crystal & space group & functional & volume [Å³ per atom] \\
\hline
Sc$_6$Ru$_5$Ga intermetallic & Immm, #71 & r2SCAN & 16.6 \\